Formula  Space group  System  Method  Remark  Result
Si at the coincidence interface of Mo(110) with N-terminated wurtzite AlN(000-1)  -  one solute atom per 0.84 nm², matched at 6:5 surface cells, rotated by 19.5°, AlN strained by 1.4% and -0.6%  RPBE  not checked against measurements; an idealized interface, with no sites tried inside the AlN  min E_seg vs. substitutional solute in bulk Mo (E_seg < 0: segregation favored) -0.52 eV
indium zinc oxide (amorphous, 1 In per 2 Zn)  -  Zn atom (neighbours O at 1.93, 1.97 and 1.99 Å; H at 1.60 Å; nearest metal In at 2.82 Å; 1.6 Å from the defect) at interstitial H (charge -1; as H on metal; nearest metals Zn at 1.6 Å, In at 2.0 Å, Zn at 2.3 Å, Zn at 2.8 Å and In at 3.3 Å)  DFT-r2SCAN  such values missed their lab check; a learned potential made the glass; usually not the lowest form at this charge  C_Q (e²qQ/h) of ⁶⁷Zn 16.0 MHz; EFG asymmetry parameter η 0.89
bare RuAl(110) surface  -  C atom (in C4H4S; bonded to H and 2 C, and to Al and Ru of the surface) of reacted thiophene (rearranged), areal coverage of 1.00 per square nanometer  r2SCAN ΔSCF on r2SCAN+rVV10 geometries  not checked against measurements; other products may be lower  core-level C 1s binding-energy shift (relative to C bonded to H and 2 C in gaseous thiophene, after adding the adsorbate-free surface's work function) -1.17 eV; initial-state part of the C 1s shift (relative to C bonded to H and 2 C in gaseous thiophene, after adding the adsorbate-free surface's work function) 2.02 eV; final-state (screening) part of the C 1s shift (relative to C bonded to H and 2 C in gaseous thiophene, after adding the adsorbate-free surface's work function) -3.19 eV
indium zinc oxide (amorphous, 2 In per 1 Zn)  -  O atom (of a hydroxyl; neighbours In at 2.14 Å (which has 6 O), In at 2.17 Å (6 O); H at 0.976 Å; 0.98 Å from the defect) at interstitial H (charge -1; as a hydroxyl; nearest metals In at 2.5 Å, In at 2.8 Å, In at 2.8 Å, In at 3.1 Å and In at 3.4 Å)  HSE06 on r2SCAN geometries  such values missed their lab check; a learned potential made the glass; metals trap two of the electrons, and in HSE06 such forms are almost never as stable as charge +1; includes a lasting rearrangement of the glass  ¹⁷O QCC (C_Q) -5.73 MHz; EFG asymmetry parameter η 0.87
3R-MoS₂  R3m  Si incorporated on the Mo sublattice  DFT-HSE06  -  acceptor ionization energy (-1/0) 0.21 eV; (-1/0) charge transition level below the CBM 1.13 eV; (-2/-1) charge transition level above the VBM 0.60 eV; (-2/-1) charge transition level below the CBM 0.74 eV
gas-phase reaction CH3CHO → CH3 + HCO  -  -  RPBE//PBE0-D3(BJ)  -  ΔH_r(T = 298 K) 322.5 kJ/mol
B at the coincidence interface of Ru(0001) with N-terminated WC-type TaN(0001)  -  one solute atom per 1.01 nm², matched at 16:13 surface cells, rotated by 13.9°, TaN strained by 2.2% and 2.2%  DFT-PBEsol  the same calculation in r2SCAN missed its lab check; an idealized interface, with no sites tried inside the TaN; the fracture surfaces are metastable  change in Griffith work of interfacial separation per solute atom (Rice-Wang, negative if embrittling), solute on the TaN fracture surface -1.81 eV
Ni₁₃In₉  C2/m  r2SCAN-optimized geometry with lattice parameters b < c < a  PBEsol + Boltzmann transport with a constant mean free path  the same calculation in r2SCAN missed its lab check  orientation-averaged normal Hall coefficient at 295 K (low field, negative for n-type conduction) -1.12 ×10⁻¹⁰ m³/C
amorphous HfO₂ with 6.7 OH/nm²  -  MoCl5 adsorbed on a full inhibitor layer of (dimethylamino)trimethylsilane (bound by SiMe3(NMe2) + H* → SiC3H9* + C2H7N; 2.5 per nm²), less one molecule per cell,, 1.19 nm² surface unit cell  r2SCAN+rVV10  not checked against measurements; includes a rearrangement of the surface; one patch of a glass that a learned potential made  molecular ΔE_ads (negative for binding) -2.24 eV
a-In₂O₃  -  O atom (bonded to 4 In; 3.25 Å from the defect) at an O vacancy (charge 0; the missing O was bonded to 3 In; nearest metals In at 1.9 Å, In at 2.4 Å, In at 3.1 Å, In at 3.7 Å and In at 3.8 Å)  LAK on r2SCAN geometries  such values missed their lab check; a learned potential made the glass; the structure isn't a minimum in HSE06; it may ionize in a larger cell; includes a lasting rearrangement of the glass  ¹⁷O QCC (C_Q) -3.04 MHz
two-atom system of uncharged Cl and Xe in free space  -  lowest electronic state obtained, classical binary collision, repulsive part of the potential only, energy in the centre-of-mass frame  scalar-relativistic PBE0  not checked against measurements  momentum transfer cross-section σ_mt at a collision energy of 100 eV 4.89 Å²; momentum transfer cross-section σ_mt at a collision energy of 300 eV 2.88 Å²; momentum transfer cross-section σ_mt at a collision energy of 1000 eV 1.41 Å²; momentum transfer cross-section σ_mt at a collision energy of 3000 eV 0.677 Å²
Hf₂Pt₃  I4/mmm  r²SCAN geometry  r2SCAN with spin–orbit coupling  the lattice has imaginary phonons at 295 K in one or more functionals  average Fermi velocity 6.23 ×10⁵ m/s
the transition state in the aqueous oxidation of the Si-Si bond of SiH(GeH3)2-SiH3 (a cluster model of SiGe) by H2O2  -  3 further explicit waters, etchant at 1 mol/L, one-step oxidation; at this point: 2 Si-O bonds form, Si-Si breaks, O-O breaks and 4 H transfers  ωB97M-V/SMD//B3LYP-D4  -  Wiberg bond index of the Si–Si bond to the leaving group 0.74; IAO charge on the central Si atom 0.08 e; IAO charge on the leaving Si 0.64 e; WBI of the forming Si–O bond 0.15
aqueous equilibrium [Zr(H2O)8]⁴⁺ ⇌ [Zr(OH)(H2O)6]³⁺ + H2O + H⁺  -  -  r2SCAN-D4/SMD//B3LYP-D4 with 12 explicit outer waters  the same calculation in ωB97M-V/SMD missed its lab check; the method's mean absolute error on like measurements is 2.6 log units; a structure keeps a stray imaginary mode  pKa value at 25 °C -3.3
fluorinated β-Ga₂O₃ (010) surface with an F coverage of 11.6 nm⁻²  -  reaction GaCl* + 2 F* → Ga vacancy + GaF2Cl(g) at a top Ga atom (originally bonded to 3 F and 2 O), surface unit cell of 1.37 nm²  r2SCAN+rVV10  not checked against measurements; the surface is metastable, as it has a lower form  energy change on desorption of the etch product 4.94 eV
cyclo[CCHCHCHCH] adsorbed on Si-terminated HfSi(210) (axes b < c < a)  -  -  rev-vdW-DF2  -  net adsorbate charge (Bader partitioning of the electron density) -1.30 e; work function shift on adsorption at 1 adsorbate per 1.07 nm² -0.28 eV; ω_max of the adsorbate (harmonic) 3143 cm-1